Relaxed structures from a DFT study of interstitial H near the interface of SiO2 on the polar faces of 4H-SiC (model 3)

They can include metastable forms and reference structures, such as a clean host or a free molecule. Learned potentials proposed many of the starting structures, and made any amorphous part.

A periodic cell (C91H9O62Si119, charge +1), relaxed in r2SCAN:
281
Lattice="11.0972 0 0 -0.4268 11.089 0 -0.2774 0.1456 26.3739" pbc="T T T"
C 4.122 4.495 0.593
C 3.281 7.482 0.569
C 11.073 0.034 0.698
C 8.03 0.793 0.665
C 5.025 1.526 0.688
C 1.959 2.19 0.74
C 10.126 3.02 0.723
C 7.133 3.765 0.666
C 1.157 5.221 0.728
C 6.314 6.71 0.746
C 5.514 9.647 0.664
C 9.299 5.97 0.781
C 0.335 8.172 0.785
C 8.515 8.984 0.815
C 2.432 10.403 0.818
Si 3.727 2.762 1.237
Si 9.722 1.311 1.314
Si 6.731 2.035 1.306
Si 0.72 3.51 1.331
Si 8.84 4.252 1.318
Si 5.848 4.983 1.296
Si 2.869 5.738 1.255
Si 8.026 7.197 1.337
Si 5.016 7.94 1.291
Si 4.209 10.884 1.283
Si -0.105 6.447 1.363
Si 2.039 8.642 1.359
Si 7.173 10.185 1.367
Si 10.219 9.383 1.466
Si 1.652 0.538 1.565
C 9.724 1.277 3.203
C 6.723 2.021 3.191
C 3.718 2.759 3.154
C 0.745 3.497 3.215
C 8.851 4.237 3.208
C 5.856 4.979 3.184
C 2.883 5.73 3.165
C -0.099 6.457 3.242
C 8.014 7.215 3.22
C 5.009 7.94 3.185
C 2.04 8.665 3.242
C 7.164 10.162 3.233
C 4.167 10.886 3.187
C 10.173 9.419 3.302
C 1.59 0.532 3.35
Si 6.299 0.299 3.849
Si 8.429 2.516 3.843
Si 5.434 3.256 3.819
Si 2.457 4.003 3.824
Si 7.571 5.474 3.836
Si 4.582 6.214 3.827
Si 6.72 8.429 3.848
Si 3.337 1.044 3.866
Si 0.308 1.796 3.899
Si 10.562 4.735 3.859
Si 1.61 6.94 3.867
Si 9.72 7.68 3.89
Si 3.745 9.164 3.857
Si 0.771 9.877 3.943
Si 8.869 10.65 3.883
C 6.298 0.292 5.735
C 3.318 1.04 5.749
C 8.434 2.51 5.732
C 5.439 3.253 5.712
C 2.459 3.999 5.722
C 10.571 4.736 5.747
C 7.575 5.473 5.728
C 4.585 6.214 5.72
C 6.72 8.425 5.736
C 3.738 9.17 5.746
C 0.321 1.782 5.771
C 1.61 6.95 5.755
C 9.717 7.69 5.77
C 0.761 9.9 5.807
C 8.866 10.645 5.762
Si 1.608 0.55 6.407
Si 9.711 1.283 6.386
Si 6.72 2.02 6.354
Si 3.737 2.771 6.364
Si 0.757 3.511 6.385
Si 8.861 4.242 6.361
Si 5.863 4.981 6.351
Si 2.886 5.719 6.375
Si -0.095 6.46 6.393
Si 8.004 7.196 6.373
Si 5.012 7.932 6.372
Si 2.041 8.666 6.411
Si 10.142 9.412 6.415
Si 7.152 10.145 6.375
Si 4.167 10.891 6.379
C 6.719 2.016 8.23
C 3.731 2.768 8.243
C 8.87 4.246 8.236
C 5.861 4.982 8.232
C 1.603 0.551 8.293
C 9.716 1.278 8.256
C 0.76 3.51 8.269
C 2.881 5.721 8.262
C -0.091 6.471 8.277
C 8.011 7.2 8.251
C 5.008 7.93 8.256
C 2.034 8.672 8.295
C 10.144 9.417 8.3
C 7.155 10.138 8.256
C 4.159 10.89 8.257
Si 7.154 3.751 8.84
Si 10.987 0.055 8.935
Si 8.007 0.78 8.867
Si 5.001 1.534 8.874
Si 2.039 2.28 8.922
Si 10.145 3.001 8.88
Si 4.151 4.485 8.889
Si 1.179 5.236 8.917
Si 9.297 5.977 8.887
Si 6.305 6.709 8.873
Si 3.305 7.435 8.926
Si 8.441 8.912 8.925
Si 5.442 9.655 8.887
Si 2.456 10.399 8.92
Si 0.328 8.193 8.95
C 8 0.768 10.736
C 7.159 3.753 10.7
C 6.314 6.713 10.748
C 10.98 0.063 10.842
C 4.992 1.533 10.755
C 2.042 2.286 10.826
C 10.146 2.991 10.755
C 4.143 4.487 10.78
C 1.174 5.239 10.813
C 9.315 5.981 10.769
C 3.296 7.431 10.832
C 8.452 8.903 10.835
C 5.439 9.648 10.769
C 2.452 10.404 10.811
C 0.334 8.208 10.867
Si 6.719 2.02 11.289
Si 8.877 4.245 11.318
Si 5.871 4.983 11.314
Si 1.603 0.558 11.445
Si 9.664 1.291 11.433
Si 0.737 3.514 11.418
Si 8.02 7.157 11.444
Si 5.02 7.917 11.398
Si 7.151 10.136 11.393
Si 4.168 10.89 11.396
Si 3.758 2.778 11.472
Si 2.87 5.7 11.481
Si -0.089 6.477 11.47
Si 2.047 8.696 11.498
Si 10.146 9.436 11.522
C 6.713 2 13.098
C 8.903 4.256 13.138
C 5.854 4.989 13.129
C 1.604 0.591 13.326
C 0.707 3.52 13.297
C 5.025 7.884 13.27
C 7.137 10.112 13.266
C 4.187 10.886 13.277
C 9.611 1.302 13.357
C 2.864 5.679 13.439
C -0.065 6.489 13.389
C 8.025 7.113 13.37
C 2.078 8.724 13.432
C 3.79 2.784 13.45
C 10.152 9.463 13.484
Si 6.32 0.336 13.777
Si 3.359 1.028 13.922
Si 0.237 1.798 13.85
Si 8.281 2.656 13.867
Si 5.645 3.303 13.897
Si 10.511 4.762 13.893
Si 7.534 5.268 13.89
Si 4.631 6.142 13.871
Si 6.737 8.355 13.853
Si 2.387 3.917 14.048
Si 1.649 6.998 14.041
Si 9.713 7.686 14.025
Si 3.851 9.165 13.97
Si 8.775 10.663 14.005
Si 0.805 9.996 14.075
C 7.161 3.731 15.116
O 6.438 0.555 15.393
O 3.423 0.851 15.545
O 0.09 1.868 15.463
O 10.209 4.829 15.524
O 4.853 5.942 15.483
H 9.701 7.653 15.507
O 6.697 8.258 15.479
O 4.218 9.15 15.603
O 8.452 10.68 15.639
O 2.049 3.64 15.682
O 1.775 7.197 15.678
O 1.016 10.245 15.721
H 7.168 3.725 16.202
Si 1.015 2.649 16.53
Si 5.54 8.751 16.503
Si 7.102 11.103 16.456
Si 2.402 0.171 16.599
Si 10.513 4.883 17.11
Si 4.707 6.049 17.08
Si 1.866 6.754 17.232
O 1.706 1.447 17.347
O 6.291 9.956 17.29
O 7.902 1.208 17.461
O 0.007 3.433 17.524
O 0.582 5.883 17.512
O 3.173 5.861 17.497
O 5.196 7.539 17.517
O 5.519 4.874 17.813
O 2.736 10.535 17.814
O 9.321 5.488 18.033
O 1.842 7.857 18.418
Si 7.603 1.671 18.955
O 7.043 3.182 19.022
Si 5.734 4.111 19.217
Si 9.638 6.274 19.443
O 10.518 7.654 19.427
Si 2.595 10.534 19.425
O 4.476 3.182 19.643
O 6.542 0.68 19.697
Si 0.922 8.224 19.712
O 9.002 1.611 19.774
O 1.171 9.834 19.842
O 3.847 9.619 19.922
O 8.194 6.683 20.021
O 3.085 0.936 20.074
O 5.998 5.219 20.364
O 10.434 5.183 20.363
O 5.896 7.879 20.501
Si 3.865 2.179 20.768
Si 6.786 6.563 20.788
Si 4.792 8.934 21.037
O 1.369 7.625 21.167
Si 6.293 0.596 21.306
Si 9.057 1.704 21.374
O 5.049 1.549 21.686
O 2.931 3.033 21.771
O 9.405 3.198 21.831
Si 10.361 4.497 21.818
O 5.591 10.156 21.767
O 10.157 0.692 21.994
O 7.631 1.209 21.997
O 3.834 8.118 22.046
O 2.801 5.69 22.086
Si 2.483 7.27 22.282
O 0.696 4.127 22.448
O 7.121 6.424 22.375
Si 2.299 4.248 22.616
O 9.653 5.557 22.794
O 8.798 9.642 23.258
Si 8.265 6.014 23.426
Si 9.525 11.078 23.413
O 2.038 7.589 23.853
O -0.08 11.055 24.081
O 2.703 4.19 24.206
O 8.701 7.288 24.312
Si 8.097 8.748 24.414
O 9.078 0.804 24.5
O 7.746 4.953 24.504
O 6.493 8.644 24.526
O 7.216 2.452 24.647
O 5.275 4.083 24.607
O 4.111 6.392 24.749
O 3.99 9.102 24.673
O 5.974 11.123 24.664
Si 3.197 7.717 25.029
Si 3.924 4.809 25.094
Si 7.612 1.005 25.18
Si 6.766 3.883 25.184
Si 5.405 9.684 25.18
Si 1.012 0.458 25.435
O 1.405 2.024 25.665
O 1.833 10.558 25.742
O 8.583 9.443 25.796
H 4.761 1.659 25.963
H 9.865 3.177 25.998
H 0.822 5.363 26.003
H 6.058 6.852 26.025
H 9.054 6.126 26.066
H 0.027 8.334 26.062
H 9.84 10.966 26.142

A periodic cell (C91H9O62Si119, charge +1), relaxed in r2SCAN:
281
Lattice="11.0972 0 0 -0.4268 11.089 0 -0.2774 0.1456 26.3739" pbc="T T T"
C 4.118 4.508 0.598
C 3.27 7.497 0.575
C 0.036 0.066 0.742
C 8.027 0.81 0.651
C 5.023 1.54 0.694
C 1.956 2.199 0.743
C 10.129 3.028 0.714
C 7.129 3.775 0.667
C 1.153 5.235 0.731
C 5.501 9.665 0.672
C 9.295 5.98 0.773
C 6.312 6.725 0.751
C 0.324 8.194 0.779
C 2.413 10.423 0.835
C 8.538 8.97 0.853
Si 3.713 2.768 1.235
Si 9.768 1.286 1.27
Si 6.727 2.044 1.309
Si 0.724 3.512 1.33
Si 8.844 4.25 1.314
Si 5.842 4.991 1.301
Si 2.865 5.749 1.262
Si 5.008 7.953 1.295
Si 7.172 10.209 1.331
Si 4.183 10.905 1.29
Si -0.106 6.458 1.362
Si 8.021 7.186 1.362
Si 2.04 8.673 1.379
Si 10.259 9.49 1.471
Si 1.63 0.563 1.618
C 9.73 1.284 3.189
C 6.728 2.028 3.19
C 3.721 2.769 3.158
C 0.747 3.507 3.219
C 8.854 4.244 3.204
C 5.858 4.987 3.186
C 2.884 5.739 3.17
C -0.098 6.469 3.239
C 8.018 7.217 3.231
C 5.01 7.949 3.187
C 7.179 10.161 3.206
C 4.169 10.896 3.194
C 2.04 8.674 3.256
C 10.183 9.433 3.303
C 1.615 0.552 3.404
Si 6.306 0.302 3.838
Si 8.439 2.517 3.834
Si 5.435 3.263 3.819
Si 2.458 4.009 3.827
Si 7.574 5.474 3.841
Si 4.583 6.222 3.83
Si 6.723 8.436 3.844
Si 3.346 1.059 3.888
Si 0.312 1.803 3.906
Si 10.565 4.742 3.858
Si 1.612 6.949 3.872
Si 9.727 7.694 3.889
Si 3.746 9.175 3.862
Si 8.878 10.666 3.877
Si 0.78 9.898 3.958
C 6.306 0.295 5.728
C 8.439 2.517 5.728
C 5.444 3.26 5.713
C 2.463 4.005 5.727
C 10.573 4.745 5.747
C 7.579 5.478 5.73
C 4.588 6.221 5.722
C 6.724 8.433 5.733
C 3.331 1.05 5.768
C 0.322 1.792 5.78
C 1.612 6.956 5.759
C 9.722 7.699 5.768
C 3.742 9.177 5.751
C 0.765 9.906 5.82
C 8.87 10.652 5.76
Si 6.726 2.025 6.349
Si 1.614 0.56 6.411
Si 9.715 1.29 6.386
Si 3.743 2.779 6.372
Si 0.759 3.519 6.387
Si 8.866 4.247 6.36
Si 5.866 4.987 6.351
Si 2.889 5.725 6.377
Si -0.093 6.468 6.394
Si 8.008 7.203 6.371
Si 5.016 7.939 6.373
Si 2.044 8.672 6.416
Si 10.145 9.419 6.417
Si 7.158 10.152 6.373
Si 4.175 10.898 6.383
C 6.723 2.02 8.227
C 3.736 2.775 8.249
C 8.873 4.25 8.236
C 5.864 4.987 8.233
C 8.015 7.205 8.249
C 1.607 0.557 8.298
C 9.718 1.282 8.257
C 0.763 3.516 8.272
C 2.885 5.726 8.264
C -0.088 6.477 8.278
C 5.013 7.935 8.257
C 2.038 8.677 8.298
C 10.147 9.422 8.301
C 7.159 10.142 8.255
C 4.166 10.894 8.261
Si 7.157 3.754 8.838
Si 10.991 0.06 8.936
Si 8.01 0.784 8.866
Si 5.006 1.538 8.875
Si 2.043 2.286 8.924
Si 10.148 3.005 8.879
Si 4.154 4.491 8.892
Si 1.182 5.241 8.917
Si 9.301 5.981 8.885
Si 6.309 6.713 8.872
Si 3.309 7.44 8.926
Si 8.445 8.917 8.925
Si 5.447 9.659 8.888
Si 2.46 10.404 8.921
Si 0.331 8.198 8.95
C 8.003 0.77 10.736
C 7.161 3.755 10.699
C 6.318 6.715 10.748
C -0.114 0.066 10.843
C 4.995 1.536 10.756
C 2.045 2.29 10.828
C 10.149 2.994 10.755
C 4.146 4.491 10.782
C 1.176 5.243 10.813
C 9.318 5.984 10.768
C 3.299 7.434 10.833
C 8.456 8.906 10.834
C 5.443 9.651 10.769
C 2.455 10.408 10.812
C 0.337 8.211 10.867
Si 6.722 2.022 11.289
Si 8.879 4.247 11.316
Si 5.875 4.986 11.312
Si 1.606 0.561 11.445
Si 9.667 1.294 11.432
Si 0.739 3.517 11.418
Si 8.024 7.16 11.442
Si 5.023 7.92 11.396
Si 7.154 10.138 11.392
Si 4.171 10.892 11.396
Si 3.761 2.781 11.473
Si 2.872 5.703 11.479
Si -0.086 6.48 11.469
Si 2.05 8.699 11.498
Si 10.149 9.439 11.521
C 6.716 2 13.099
C 8.905 4.258 13.136
C 5.857 4.99 13.127
C 1.606 0.593 13.327
C 0.709 3.522 13.296
C 5.028 7.886 13.268
C 7.14 10.113 13.264
C 4.189 10.886 13.277
C 9.613 1.303 13.357
C 2.864 5.681 13.436
C -0.063 6.491 13.387
C 8.028 7.114 13.367
C 2.08 8.726 13.433
C 3.792 2.786 13.451
C 10.155 9.464 13.482
Si 6.321 0.335 13.773
Si 0.239 1.799 13.849
Si 6.74 8.355 13.85
Si 3.361 1.029 13.922
Si 8.284 2.657 13.866
Si 5.648 3.304 13.897
Si 10.514 4.763 13.889
Si 7.537 5.27 13.888
Si 4.631 6.143 13.864
Si 2.389 3.919 14.047
Si 1.65 7 14.04
Si 9.716 7.687 14.023
Si 3.854 9.164 13.97
Si 8.778 10.663 14.002
Si 0.807 9.997 14.074
C 7.165 3.733 15.115
O 6.434 0.544 15.39
O 3.425 0.85 15.546
O 0.092 1.871 15.463
O 10.211 4.829 15.52
O 4.844 5.941 15.475
H 9.702 7.654 15.506
O 6.701 8.25 15.476
O 4.22 9.139 15.605
O 8.453 10.673 15.637
O 2.051 3.644 15.682
O 1.775 7.196 15.678
O 1.015 10.247 15.721
H 7.172 3.726 16.2
Si 7.1 11.091 16.449
Si 1.017 2.652 16.528
Si 5.544 8.737 16.501
Si 2.4 0.173 16.598
Si 10.512 4.884 17.104
Si 4.702 6.036 17.071
Si 1.863 6.755 17.233
O 1.708 1.451 17.346
O 6.294 9.943 17.288
O 7.893 1.201 17.45
O 0.008 3.436 17.523
O 0.576 5.888 17.513
O 3.17 5.862 17.5
O 5.209 7.519 17.514
O 5.504 4.836 17.779
O 2.729 10.536 17.816
O 9.314 5.486 18.023
O 1.837 7.855 18.422
Si 7.593 1.649 18.945
O 7.037 3.162 19.024
Si 5.718 4.084 19.188
Si 9.631 6.274 19.43
O 10.506 7.657 19.424
Si 2.576 10.535 19.425
O 4.464 3.16 19.628
O 6.529 0.659 19.686
Si 0.911 8.224 19.711
O 8.995 1.568 19.758
O 1.151 9.834 19.836
O 3.827 9.62 19.93
O 8.182 6.676 20.009
O 3.062 0.934 20.081
O 5.968 5.215 20.315
O 10.436 5.188 20.349
O 5.88 7.877 20.485
Si 6.759 6.55 20.745
Si 3.855 2.171 20.767
Si 4.774 8.927 21.032
O 1.356 7.632 21.171
Si 6.284 0.581 21.295
Si 9.05 1.686 21.356
O 5.044 1.536 21.676
O 2.941 3.038 21.776
O 9.389 3.189 21.779
Si 10.36 4.474 21.789
O 5.588 10.141 21.766
O 10.162 0.711 22.009
O 7.626 1.19 21.982
O 3.828 8.106 22.047
O 2.778 5.689 22.089
O 7.076 6.382 22.337
Si 2.468 7.269 22.286
O 0.688 4.107 22.43
Si 2.289 4.242 22.621
O 9.627 5.506 22.776
O 8.774 9.642 23.174
Si 8.229 5.962 23.371
Si 9.514 11.08 23.416
O 2.023 7.592 23.858
O -0.14 10.996 24.13
O 2.685 4.2 24.213
O 8.668 7.284 24.188
Si 8.038 8.72 24.25
O 8.996 0.714 24.497
O 7.705 4.987 24.515
O 7.243 2.488 24.625
O 5.255 4.078 24.613
O 6.494 8.74 24.573
O 3.974 9.108 24.667
O 5.888 11.187 24.673
O 4.1 6.401 24.753
Si 3.181 7.724 25.037
Si 3.908 4.816 25.102
Si 7.567 1.032 25.178
Si 6.747 3.894 25.193
Si 5.344 9.748 25.203
Si 0.834 0.406 25.562
O 1.362 1.977 25.693
O 8.733 9.208 25.743
H 9.655 8.855 25.763
O 1.749 10.553 25.782
H 4.744 1.668 25.969
H 9.885 3.198 25.99
H 0.826 5.369 26.006
H 6.062 6.861 26.03
H 9.037 6.125 26.056
H 0.182 8.339 26.057

A periodic cell (C91H9O62Si119, net moment 1 μB), relaxed in r2SCAN:
281
Lattice="11.0972 0 0 -0.4268 11.089 0 -0.2774 0.1456 26.3739" pbc="T T T"
C 8.037 0.782 0.644
C 4.136 4.513 0.606
C 3.273 7.497 0.577
C 0.038 0.097 0.693
C 5.034 1.546 0.699
C 10.145 3.021 0.724
C 7.145 3.758 0.67
C 1.165 5.221 0.738
C 0.327 8.189 0.742
C 5.487 9.659 0.683
C 2.013 2.206 0.797
C 9.297 5.977 0.769
C 6.311 6.713 0.762
C 8.493 8.977 0.769
C 2.406 10.476 0.767
Si 9.752 1.274 1.255
Si 6.756 2.023 1.291
Si 3.758 2.791 1.278
Si 8.848 4.255 1.307
Si 5.865 4.987 1.298
Si 2.874 5.752 1.264
Si -0.111 6.47 1.344
Si 8.025 7.214 1.331
Si 5.012 7.951 1.296
Si 2.011 8.672 1.332
Si 10.209 9.466 1.343
Si 7.17 10.189 1.345
Si 4.195 10.907 1.278
Si 0.71 3.526 1.376
Si 1.575 0.547 1.624
C 9.73 1.287 3.187
C 6.732 2.027 3.189
C 3.734 2.778 3.185
C 0.75 3.511 3.243
C 8.859 4.248 3.205
C 5.864 4.986 3.191
C 2.887 5.742 3.174
C -0.096 6.475 3.229
C 8.017 7.225 3.219
C 5.007 7.949 3.193
C 2.037 8.692 3.222
C 10.172 9.442 3.239
C 7.164 10.169 3.225
C 4.162 10.903 3.19
C 1.608 0.554 3.404
Si 6.303 0.306 3.838
Si 8.439 2.518 3.829
Si 5.451 3.264 3.826
Si 2.466 4.017 3.839
Si 7.579 5.486 3.832
Si 4.589 6.224 3.828
Si 6.723 8.441 3.839
Si 3.743 9.181 3.848
Si 3.344 1.059 3.884
Si 0.301 1.802 3.91
Si 10.56 4.756 3.86
Si 1.611 6.96 3.853
Si 9.723 7.712 3.859
Si 0.756 9.894 3.93
Si 8.874 10.662 3.856
C 6.3 0.301 5.733
C 8.439 2.52 5.729
C 5.447 3.263 5.722
C 2.463 4.011 5.735
C 10.573 4.752 5.75
C 7.58 5.484 5.728
C 4.588 6.223 5.724
C 1.612 6.964 5.748
C 6.721 8.435 5.734
C 3.737 9.181 5.745
C 3.327 1.053 5.767
C 0.32 1.796 5.784
C 9.721 7.707 5.753
C 0.758 9.908 5.804
C 8.869 10.655 5.752
Si 1.61 0.56 6.404
Si 9.711 1.291 6.382
Si 6.726 2.027 6.351
Si 3.744 2.781 6.371
Si 0.758 3.524 6.387
Si 8.864 4.251 6.357
Si 5.869 4.992 6.35
Si 2.889 5.733 6.374
Si -0.095 6.479 6.383
Si 8.009 7.209 6.363
Si 5.014 7.944 6.367
Si 2.04 8.68 6.405
Si 10.142 9.424 6.407
Si 7.156 10.155 6.366
Si 4.171 10.901 6.38
C 6.722 2.023 8.231
C 8.872 4.254 8.236
C 5.863 4.992 8.234
C 8.015 7.209 8.247
C 1.604 0.559 8.295
C 9.715 1.285 8.257
C 3.734 2.778 8.25
C 0.761 3.52 8.273
C 2.882 5.732 8.263
C -0.09 6.483 8.273
C 5.01 7.94 8.255
C 2.034 8.682 8.293
C 10.145 9.426 8.298
C 7.157 10.146 8.254
C 4.163 10.897 8.261
Si 7.155 3.758 8.838
Si 10.988 0.063 8.933
Si 8.008 0.786 8.866
Si 5.004 1.541 8.875
Si 2.04 2.288 8.922
Si 10.145 3.008 8.878
Si 4.152 4.496 8.89
Si 1.18 5.246 8.914
Si 9.299 5.986 8.882
Si 6.308 6.719 8.869
Si 3.306 7.446 8.924
Si 0.329 8.203 8.947
Si 8.443 8.921 8.921
Si 5.445 9.663 8.886
Si 2.458 10.408 8.919
C 8 0.774 10.737
C 7.159 3.758 10.7
C 6.315 6.72 10.746
C 10.981 0.07 10.842
C 4.992 1.539 10.758
C 2.042 2.293 10.828
C 10.145 2.997 10.755
C 4.143 4.494 10.782
C 1.173 5.247 10.813
C 9.316 5.988 10.766
C 3.296 7.439 10.832
C 8.453 8.911 10.835
C 5.441 9.655 10.77
C 2.453 10.411 10.812
C 0.333 8.215 10.867
Si 6.719 2.026 11.291
Si 8.877 4.251 11.315
Si 5.872 4.99 11.312
Si 1.604 0.564 11.445
Si 9.664 1.297 11.433
Si 0.736 3.521 11.418
Si 8.021 7.164 11.441
Si 5.021 7.924 11.396
Si 7.152 10.143 11.395
Si 4.169 10.896 11.399
Si 3.758 2.784 11.474
Si 2.869 5.708 11.48
Si -0.089 6.484 11.47
Si 2.047 8.703 11.498
Si 10.146 9.443 11.522
C 6.713 2.004 13.1
C 8.901 4.261 13.134
C 5.854 4.994 13.126
C 1.604 0.596 13.326
C 0.705 3.526 13.296
C 5.025 7.888 13.268
C 7.137 10.117 13.269
C 4.188 10.89 13.281
C 9.61 1.307 13.357
C 2.861 5.684 13.436
C -0.066 6.494 13.389
C 8.025 7.118 13.366
C 2.078 8.73 13.432
C 3.789 2.788 13.454
C 10.15 9.468 13.485
Si 6.32 0.34 13.785
Si 0.237 1.802 13.849
Si 3.358 1.029 13.929
Si 8.281 2.662 13.867
Si 5.646 3.308 13.898
Si 10.507 4.765 13.895
Si 7.533 5.273 13.888
Si 4.629 6.146 13.868
Si 6.737 8.358 13.853
Si 2.384 3.921 14.049
Si 1.648 7.004 14.043
Si 9.712 7.691 14.024
Si 3.852 9.167 13.973
Si 8.773 10.67 14.012
Si 0.803 10.001 14.076
C 7.162 3.737 15.115
O 6.441 0.562 15.4
O 3.419 0.841 15.55
O 0.091 1.869 15.46
O 10.19 4.822 15.521
O 4.845 5.94 15.476
H 9.696 7.657 15.507
O 6.7 8.25 15.476
O 4.223 9.142 15.604
O 8.447 10.689 15.644
O 2.046 3.642 15.68
O 1.775 7.206 15.676
O 1.006 10.25 15.719
H 7.167 3.73 16.2
Si 1.011 2.65 16.531
Si 5.545 8.738 16.506
Si 7.1 11.111 16.475
Si 2.394 0.167 16.609
Si 10.495 4.876 17.111
Si 4.702 6.03 17.076
Si 1.854 6.752 17.232
O 1.706 1.452 17.345
O 6.29 9.947 17.287
O 7.894 1.204 17.488
O -0.005 3.426 17.518
O 0.575 5.869 17.482
O 3.166 5.863 17.488
O 5.209 7.517 17.511
O 5.496 4.824 17.775
O 2.706 10.519 17.823
O 9.307 5.474 18.035
O 1.812 7.841 18.421
Si 7.608 1.658 18.999
O 7.035 3.173 19.029
Si 5.708 4.078 19.197
Si 2.569 10.505 19.442
Si 9.605 6.219 19.478
O 10.509 7.585 19.46
O 4.45 3.145 19.615
O 6.523 0.673 19.71
Si 0.901 8.188 19.734
O 9 1.583 19.805
O 1.146 9.799 19.85
O 3.818 9.579 19.913
O 8.155 6.646 20.028
O 3.066 0.909 20.081
O 5.927 5.225 20.31
O 10.365 5.087 20.37
O 5.87 7.875 20.512
Si 3.844 2.161 20.767
Si 6.736 6.54 20.783
Si 4.771 8.937 21.051
O 1.379 7.576 21.167
Si 6.287 0.606 21.33
Si 9.108 1.54 21.425
O 5.031 1.56 21.69
O 2.906 3.035 21.749
Si 10.35 4.41 21.844
O 5.535 10.172 21.772
O 10.081 0.378 21.912
O 9.574 3.01 21.898
O 7.603 1.248 22.002
O 2.872 5.682 22.085
O 3.819 8.134 22.076
Si 2.492 7.246 22.291
O 7.034 6.332 22.363
O 0.718 4.227 22.474
Si 2.317 4.255 22.618
O 9.562 5.458 22.771
O 8.231 9.715 23.149
Si 8.206 5.989 23.412
Si 9.618 10.764 23.405
H 10.45 9.533 23.601
O 2.029 7.532 23.862
O 0.354 0.576 23.995
O 2.726 4.195 24.208
O 8.612 7.305 24.23
Si 7.899 8.738 24.344
O 9.095 0.643 24.456
O 7.716 4.954 24.533
O 5.279 4.036 24.632
O 6.312 8.522 24.619
O 7.272 2.413 24.661
O 3.874 9.153 24.717
O 5.938 11.1 24.68
O 4.126 6.395 24.773
Si 3.183 7.709 25.032
Si 7.674 0.922 25.121
Si 3.945 4.805 25.099
Si 6.784 3.832 25.184
Si 5.329 9.686 25.195
Si 0.797 0.59 25.485
O 8.466 9.385 25.738
O 1.491 2.101 25.804
O 1.766 10.756 25.768
H 4.751 1.685 25.974
H 9.909 3.199 25.999
H 0.836 5.337 26.014
H 6.054 6.861 26.043
H 0.035 8.337 26.016
H 9.038 6.152 26.052
